First-principles data

Compound  Space group  Functional  Resistivity times mean free path along worst axis [×10⁻¹⁶ Ω m²]
tetragonal GaNi9Ta2  P4/mmm, No. 123  r2SCAN meta-GGA  54.1